LiSr3Be3(BO3)3F4 (R3m), at 300 K by r²SCAN => lattice contribution to the thermal conductivity parallel to a 1.9 W/m-K, κ$_L$ along b 1.9 W/m-K, lattice thermal conductivity along [001] 1.6 W/m-K